Computed values

clean Si(001)-(2×1) surface, gain peak (mostly the O-H stretch of OH bonded to Si) in the infrared difference spectrum (after less before, reacting groups only, field normal to the surface, 20 cm-1 line width) of the step H2O(g) → OH* + H* (at the two atoms of one dimer (bare Si and bare Si)), 2.4 nm² surface cell by r²SCAN+rVV10 (remark: the product may have lower forms) → wave number (harmonic) 3795 cm⁻¹
quartz (silicon dioxide) [P3221], nitrogen-fluorine pair (N_O–F_i), charge 0, C1 symmetry, local vibrational mode: the only one, shared by the defect's N and F, in a phonon gap by HSE06 at r²SCAN's lattice (remark: its lab check passed, but had no case like this) → wave number within the harmonic approximation 1059 cm⁻¹
monoclinic hafnium dioxide [P21/c], carbon-indium pair (C_O–In_Hf), charge +3, at a 3-fold site of O, C1 symmetry, local vibrational mode: the 2nd highest of 3 by r2SCAN (remark: its lab check passed, but had no case like this; the structure may be metastable in r2SCAN) → wave number within the harmonic approximation 954 cm⁻¹, harmonic wavenumber ν̃ with the defect's carbon-12 atom replaced by carbon-13 929 cm⁻¹
4H-SiC [P63mc], C on Si's site next to O on C's site, 4H polytype, charge +2, Cs symmetry, local vibrational mode: the 2nd highest of 2 by PBEsol at r²SCAN's lattice (remark: may lie within the host's longitudinal optical band) → wave number within the harmonic approximation 1027 cm⁻¹
otherwise H-covered Ge(110), band of the symmetric Si-H stretch of SiH3 bonded to Ge (one mode per cell) at the reacting site before the step SiH3* → SiH* + H2(g) (at two bonded surface atoms (Ge-SiH3 and Ge-H)), 1.4 nm² cell by rev-vdW-DF2 → wave number (harmonic) 2124 cm⁻¹
β-trisilicon tetranitride [P63/m], nitrogen antisite on the silicon site, charge +2, Cs symmetry, local vibrational mode: the highest of 4 by RPBE at r²SCAN's lattice → wave number within the harmonic approximation 1184 cm⁻¹
alpha-Al2O3 [R-3c], C on Al's site next to Zn on Al's site, charge +2, C1 symmetry, local vibrational mode: the 2nd highest of 3 by r2SCAN (remark: its lab check passed, but had no case like this) → wave number within the harmonic approximation 1369 cm⁻¹, harmonic wavenumber ν̃ with the defect's carbon-12 atom replaced by carbon-13 1329 cm⁻¹
GaN(0001) slab with its topmost Ga atoms present as 75% Ga–OH and 25% Ga–H2O, band of the torsion of OH2 bonded to Ga (the 2nd highest in wavenumber of 3 such; one mode per cell), 1.0 nm² surface cell by rev-vdW-DF2 (remark: the slab has an unscreened polarization field) → wave number (harmonic) 802 cm⁻¹
bixbyite indium sesquioxide, carbon-carbon pair (C_O–C_O), charge +4, C1 symmetry, local vibrational mode: the 2nd highest of 6 found about its light atoms by PBEsol at r²SCAN's lattice (remark: its lab check passed, but had no case like this; further local modes may be missing) → wave number within the harmonic approximation 1198 cm⁻¹
adsorbate-free Ru(0001), loss peak (mostly the C-H stretch of CH3 bonded to Ru and Si; the higher in wavenumber of 2 such) in the infrared difference spectrum (after less before, reacting groups only, field normal to the surface, 20 cm-1 line width) of the step Cl* + SiMe3* → SiMe3Cl (earlier: SiMe3Cl dissociates at its bond to Cl), 1.0 nm² surface cell by r²SCAN+rVV10 (remark: such values missed their lab check in r2SCAN+rVV10; the product may have lower forms) → wave number (harmonic) 3023 cm⁻¹
AlN(0001) slab with its topmost Al atoms present as 75% Al–OH and 25% Al–H2O, band of the O-H stretch of weakly hydrogen-bonded OH bonded to Al (the higher in wavenumber of 2 such; one mode per cell), 1.0 nm² surface cell by PBEsol (remark: the slab has an unscreened polarization field) → wave number (harmonic) 3693 cm⁻¹
zinc-blende Si0.5Ge0.5, hydrogen interstitial, an ordered alloy, charge +1, C3v symmetry, local vibrational mode: the highest of 3, an asymmetric Si-H-Ge stretch by HSE06 at r²SCAN's lattice (remark: rough, as the stretch pulls hard on its neighbours) → vibrational wavenumber in the harmonic approximation using a cell with 64 sites and a single k point 2053 cm⁻¹